First-principles data

At the optB88-vdW level, BaIrPtO6 in P312 shows a magnetic moment of 0.26 μB per atom. At the r2SCAN level, the Co2Pt3Cu(101) surface in No. 123 (7.8 Å film) shows a magnetic moment of 0.88 μB per atom. At the r2SCAN level, the FePtNi2(100) surface in No. 119 (3.6 Å film) shows a magnetic moment of 1.33 μB per atom. According to LDA, the CrAsTe(001) surface in No. 198 (12.5 Å film) has a magnetic moment of 1.00 μB per atom. According to PBEsol, the (0001) surface of TiAu3Zn3 in R-3 (12.0 Å film) has a magnetic moment of 0.02 μB per atom. At the PBEsol level, a (100) film of WCo2Ni (about 9 Å thick ({110} on the underlying tetragonal axes), with Fe for the outermost Co) shows a magnetic moment of 0.52 μB per atom. At the HSE06 level, CoNiAuCuN in No. 47 shows a magnetic moment of 0.35 μB per atom. According to r2SCAN, La2FeGaC in P4/mmm has a magnetic moment of 0.28 μB per atom. According to PBEsol, a slab cut parallel to the (10-10) plane of Mg2Co3Ga (about 8 Å thick (on the ordered crystal's own axes), with Fe for the outermost Co) has a magnetic moment of 0.67 μB per atom. According to r2SCAN, the Rh2Ni3(10-11) surface in No. 166 (8.9 Å film) has a magnetic moment of 0.83 μB per atom. According to LDA, Ta2MoO6 in No. 12 has a magnetic moment of 0.28 μB per atom. At the r2SCAN-L level, YNiF5 in No. 15 (remark: not the ground state) shows a magnetic moment of 0.29 μB per atom.